rev-vdW-DF2//r2SCAN+rVV10 gives the etch step (*Ge)GeCl3 + HCl(g) → *GeH + GeCl4(g) (HCl breaking the last Ge-Ge back bond) on H/Ge(111) at a coverage of one H on every top-layer Ge atom (1.25 nm² cell) (remark: not checked against measurements) a pre-reaction adsorption energy (negative = favorable) of -0.24 eV, a ΔE (separated reactants → separated products) of 0.51 eV, an energy of the adsorbed products relative to the separated reactants of 0.30 eV and an energy required to desorb the volatile reaction product of 0.21 eV.
rev-vdW-DF2//r2SCAN+rVV10 gives the reaction O-Zr(NEtMe)3* + O3 → O-Zr(NEtMe)2(NMeCHMe-OOOH)* (oxidant's insertion; following O-H* + Zr(NEtMe)4 → O-Zr(NEtMe)3* + HNEtMe; the grafted Zr is bonded to one O and one OH of the surface) on hydroxylated (101) surface of α-cristobalite SiO₂, 4.9 OH nm⁻², all single silanols (1.63 nm² cell) (remark: not checked against measurements; an electron probably moves on adsorption; its electronic state is in doubt; the surface has already gained unpaired spins) an adsorption energy prior to reaction, negative for binding of -1.44 eV.
rev-vdW-DF2//r2SCAN+rVV10 gives the etch step (*Si)3Si• + PF5(g) → (*Si)3SiF + PF4(g) (the dangling bond taking F from PF5) on Si(111):F with one F per top Si (1.15 nm² cell) (remark: not checked against measurements; a structure isn't fully relaxed) a pre-reaction adsorption energy, negative for a bound state of -0.19 eV, a ΔE_rxn (separated reactants → separated products) of -0.29 eV and a reaction energy before product desorption, relative to the separated reactants of -0.44 eV.
r2SCAN+rVV10 gives the reaction N-H* + GeF4 → N-GeF3* + HF (first ligand exchange) on NH₂/NH-terminated β-Si₃N₄(0001) (6.0 and 6.0 nm⁻², respectively) (1.50 nm² cell) (remark: not checked against measurements) an adsorption energy prior to reaction (negative values indicate binding) of -1.58 eV, a ΔE_rxn (separated reactants → separated products) of -0.37 eV, a ΔE (separated reactants → adsorbed products, before desorption) of -0.72 eV and an energy cost of releasing the product molecule from the surface into the gas phase of 0.35 eV.